First-principles data

monoclinic intermetallic Ni2PtAuBi6 (space group Pm, No. 6)
functional: r2SCAN meta-GGA
density ρ: 12.13 g/cm3
avg. NN distance r_NN: 2.741 Å
cell parameter a: 7.654 Å
unit-cell edge length b: 4.083 Å
cell length c: 7.796 Å
∠(a, c) of the conventional cell: 97.89 degrees

hexagonal lanthanum indium lead germanide La6InPbGe (space group P-6, No. 174)
functional: r2SCAN meta-GGA
density ρ: 6.913 g/cm3
avg. NN distance r_NN: 3.212 Å
cell parameter a: 8.603 Å
cell length c: 4.602 Å
mean nearest-neighbour (NN) distance of germanium for a coordination number of 9: 3.267 Å
mean nearest-neighbour (NN) distance of lead for a coordination number of 9: 3.433 Å

orthorhombic NiPt3Ag2Cu2Al8 (space group Fmm2, No. 42)
functional: r2SCAN meta-GGA
density ρ: 8.633 g/cm3
avg. NN distance r_NN: 2.554 Å
cell parameter a: 7.695 Å
unit-cell edge length b: 7.727 Å
cell length c: 15.56 Å
mean nearest-neighbour (NN) distance of platinum for a coordination number of 12: 2.707 Å

V4CuAgGa2 (space group Pm)
functional: r2SCAN meta-GGA
density ρ: 7.655 g/cm3
avg. NN distance r_NN: 2.562 Å
cell parameter a: 4.145 Å
unit-cell edge length b: 3.132 Å
cell length c: 8.614 Å
∠(a, c) of the conventional cell: 93.43 degrees

rhombohedral Be4SeO7 (space group R3, No. 146)
functional: HSE06 hybrid DFT
density ρ: 3.711 g/cm3
avg. NN distance r_NN: 1.582 Å
cell parameter a: 6.509 Å
cell length c: 8.306 Å
mean nearest-neighbour distance of O: 1.502 Å
mean nearest-neighbour distance of Se: 1.866 Å

Zr2Ta4Mo2SiGe3 (space group C2)
functional: r2SCAN meta-GGA
density ρ: 10.98 g/cm3
avg. NN distance r_NN: 2.637 Å
cell parameter a: 8.839 Å
unit-cell edge length b: 8.794 Å
cell length c: 5.228 Å
∠(a, c) of the conventional cell: 90.05 degrees

monoclinic Rb2SrZn2Se3S (space group Cm, No. 8)
functional: r2SCAN meta-GGA
density ρ: 4.163 g/cm3
avg. NN distance r_NN: 2.727 Å
cell parameter a: 16.16 Å
unit-cell edge length b: 4.198 Å
cell length c: 8.335 Å
∠(a, c) of the conventional cell: 111.8 degrees

monoclinic intermetallic Ni6Au2SnPb11 (space group Pm, No. 6)
functional: r2SCAN meta-GGA
density ρ: 11.69 g/cm3
avg. NN distance r_NN: 2.735 Å
cell parameter a: 7.744 Å
unit-cell edge length b: 4.443 Å
cell length c: 13.23 Å
∠(a, c) of the conventional cell: 101.1 degrees

YPdAuZn5 (space group C2/m)
functional: DFT (PBEsol)
density ρ: 8.864 g/cm3
avg. NN distance r_NN: 2.609 Å
cell parameter a: 10.60 Å
unit-cell edge length b: 7.690 Å
cell length c: 7.000 Å
∠(a, c) of the conventional cell: 109.2 degrees

monoclinic NbTi2Te2Se4 (space group C2/m, No. 12)
functional: r2SCAN+rVV10
density ρ: 5.719 g/cm3
avg. NN distance r_NN: 2.599 Å
cell parameter a: 16.80 Å
unit-cell edge length b: 3.577 Å
cell length c: 7.783 Å
∠(a, c) of the conventional cell: 109.4 degrees

hexagonal KAgLa2Cd2F12 (space group P-6, No. 174)
functional: HSE06 hybrid DFT
density ρ: 5.740 g/cm3
avg. NN distance r_NN: 2.387 Å
cell parameter a: 6.237 Å
cell length c: 7.536 Å
mean nearest-neighbour (NN) distance of potassium for a coordination number of 3: 2.486 Å
mean nearest-neighbour (NN) distance of silver for a coordination number of 3: 2.372 Å

tetragonal intermetallic W4Pt4Ag3Au (space group I4mm, No. 107)
functional: r2SCAN meta-GGA
density ρ: 17.52 g/cm3
avg. NN distance r_NN: 2.740 Å
cell parameter a: 3.953 Å
cell length c: 24.70 Å
mean nearest-neighbour (NN) distance of silver for a coordination number of 12: 2.882 Å
mean nearest-neighbour (NN) distance of gold for a coordination number of 12: 2.883 Å

orthorhombic intermetallic La3Pd2Pt2Ga4 (space group Immm, No. 71)
functional: DFT (PBEsol)
density ρ: 9.483 g/cm3
avg. NN distance r_NN: 2.693 Å
cell parameter a: 3.995 Å
unit-cell edge length b: 4.415 Å
cell length c: 25.78 Å
mean nearest-neighbour (NN) distance of palladium for a coordination number of 3: 2.510 Å

tetragonal nickel platinum sulfide NiPtS2 (space group I4_122, No. 98)
functional: r2SCAN meta-GGA
density ρ: 7.677 g/cm3
avg. NN distance r_NN: 2.240 Å
cell parameter a: 4.795 Å
cell length c: 11.96 Å
mean nearest-neighbour (NN) distance of platinum for a coordination number of 4: 2.305 Å
mean nearest-neighbour (NN) distance of nickel for a coordination number of 4: 2.218 Å

monoclinic aluminum gallium sulfide Al2GaS3 (space group C2/m, No. 12)
functional: r2SCAN+D3(BJ)
density ρ: 2.785 g/cm3
avg. NN distance r_NN: 2.305 Å
cell parameter a: 16.03 Å
unit-cell edge length b: 3.574 Å
cell length c: 9.437 Å
∠(a, c) of the conventional cell: 104.1 degrees

monoclinic ordered Ba0.5Sr0.5PdTe (space group Pc, No. 7)
functional: HSE06 hybrid DFT
density ρ: 6.766 g/cm3
avg. NN distance r_NN: 2.935 Å
cell parameter a: 6.466 Å
unit-cell edge length b: 6.464 Å
cell length c: 8.747 Å
∠(a, c) of the conventional cell: 111.5 degrees

triclinic ordered YPTe0.5Se0.5 (space group P-1, No. 2)
functional: DFT (PBEsol)
density ρ: 5.664 g/cm3
avg. NN distance r_NN: 2.710 Å
cell parameter a: 5.450 Å
unit-cell edge length b: 5.456 Å
cell length c: 9.508 Å
mean nearest-neighbour (NN) distance of selenium for a coordination number of 5: 2.982 Å

Ag3Pd3Cd2 (space group Fmmm)
functional: r2SCAN meta-GGA
density ρ: 10.71 g/cm3
avg. NN distance r_NN: 2.821 Å
cell parameter a: 7.756 Å
unit-cell edge length b: 8.198 Å
cell length c: 8.467 Å
mean nearest-neighbour (NN) distance of silver for a coordination number of 12: 2.879 Å

trigonal intermetallic Hf2NbIr9 (space group P-3m1, No. 164)
functional: r2SCAN meta-GGA
density ρ: 19.92 g/cm3
avg. NN distance r_NN: 2.758 Å
cell parameter a: 5.553 Å
cell length c: 6.803 Å
mean nearest-neighbour (NN) distance of niobium for a coordination number of 12: 2.764 Å
mean nearest-neighbour (NN) distance of hafnium for a coordination number of 12: 2.783 Å

Cr2Ni5Rh (space group I4/mmm)
functional: r2SCAN meta-GGA
density ρ: 9.035 g/cm3
avg. NN distance r_NN: 2.522 Å
cell parameter a: 5.044 Å
cell length c: 7.228 Å
mean nearest-neighbour (NN) distance of rhodium for a coordination number of 12: 2.533 Å
mean nearest-neighbour (NN) distance of nickel for a coordination number of 12: 2.533 Å

monoclinic ordered ZrNb1.5Ta0.5Ge2 (space group Pm, No. 6)
functional: r2SCAN meta-GGA
density ρ: 8.872 g/cm3
avg. NN distance r_NN: 2.636 Å
cell parameter a: 6.958 Å
unit-cell edge length b: 3.598 Å
cell length c: 6.973 Å
∠(a, c) of the conventional cell: 90.37 degrees

triclinic ordered Zn1.5Cd0.5As2O7 (space group P1, No. 1)
functional: r2SCAN meta-GGA
density ρ: 5.076 g/cm3
avg. NN distance r_NN: 1.755 Å
cell parameter a: 4.800 Å
unit-cell edge length b: 5.536 Å
cell length c: 10.86 Å
mean nearest-neighbour (NN) distance of zinc for a coordination number of 5: 2.089 Å

TaNb2Mo13 (space group P4/mmm)
functional: r2SCAN meta-GGA
density ρ: 10.47 g/cm3
avg. NN distance r_NN: 2.741 Å
cell parameter a: 6.349 Å
cell length c: 6.348 Å
mean nearest-neighbour (NN) distance of niobium for a coordination number of 8: 2.753 Å
mean nearest-neighbour (NN) distance of tantalum for a coordination number of 8: 2.756 Å

monoclinic tantalum vanadium sulfide Ta4VS8 (space group Cm, No. 8)
functional: r2SCAN meta-GGA
density ρ: 7.087 g/cm3
avg. NN distance r_NN: 2.433 Å
cell parameter a: 11.52 Å
unit-cell edge length b: 6.989 Å
cell length c: 8.213 Å
∠(a, c) of the conventional cell: 133.0 degrees

rhombohedral lanthanum yttrium boride LaY2B6 (space group R-3m, No. 166)
functional: DFT (PBEsol)
density ρ: 5.652 g/cm3
avg. NN distance r_NN: 2.128 Å
cell parameter a: 5.711 Å
cell length c: 11.91 Å
mean nearest-neighbour (NN) distance of yttrium for a coordination number of 12: 2.738 Å
mean nearest-neighbour (NN) distance of lanthanum for a coordination number of 12: 2.780 Å

monoclinic Ag3AuSn2Ti2Te8 (space group C2, No. 5)
functional: r2SCAN meta-GGA
density ρ: 5.840 g/cm3
avg. NN distance r_NN: 2.705 Å
cell parameter a: 9.777 Å
unit-cell edge length b: 12.30 Å
cell length c: 8.861 Å
∠(a, c) of the conventional cell: 90.12 degrees

tetragonal SnTeS (space group P4_2mc, No. 105)
functional: r2SCAN+D3(BJ)
density ρ: 4.975 g/cm3
avg. NN distance r_NN: 2.562 Å
mean nearest-neighbour (NN) distance of sulfur for a coordination number of 2: 2.482 Å
mean nearest-neighbour (NN) distance of tellurium for a coordination number of 2: 2.723 Å

orthorhombic chromium molybdenum carbide CrMo3C2 (space group Fmm2, No. 42)
functional: r2SCAN meta-GGA
density ρ: 9.055 g/cm3
avg. NN distance r_NN: 2.267 Å
cell parameter a: 5.004 Å
unit-cell edge length b: 7.322 Å
cell length c: 7.285 Å
mean nearest-neighbour (NN) distance of chromium for a coordination number of 4: 2.269 Å

monoclinic Mg2Y2Pd8Sn3Pb (space group Cm, No. 8)
functional: r2SCAN meta-GGA
density ρ: 9.270 g/cm3
avg. NN distance r_NN: 2.759 Å
cell parameter a: 15.78 Å
unit-cell edge length b: 4.670 Å
cell length c: 8.098 Å
∠(a, c) of the conventional cell: 99.85 degrees

In3Au6Bi2Sb (space group Cm)
functional: r2SCAN meta-GGA
density ρ: 11.89 g/cm3
avg. NN distance r_NN: 2.820 Å
cell parameter a: 7.167 Å
unit-cell edge length b: 12.33 Å
cell length c: 6.969 Å
∠(a, c) of the conventional cell: 110.4 degrees

rhombohedral scandium nickel platinum selenide Sc4NiPt3Se14 (space group R-3m, No. 166)
functional: r2SCAN meta-GGA
density ρ: 6.668 g/cm3
avg. NN distance r_NN: 2.517 Å
cell parameter a: 8.753 Å
cell length c: 21.73 Å
mean nearest-neighbour (NN) distance of nickel for a coordination number of 6: 2.404 Å
mean nearest-neighbour (NN) distance of platinum for a coordination number of 6: 2.501 Å

orthorhombic Ca2PdPtAu2Al4 (space group Amm2, No. 38)
functional: DFT (PBEsol)
density ρ: 7.612 g/cm3
avg. NN distance r_NN: 2.643 Å
cell parameter a: 5.818 Å
unit-cell edge length b: 5.826 Å
cell length c: 11.37 Å
mean nearest-neighbour (NN) distance of platinum for a coordination number of 5: 2.528 Å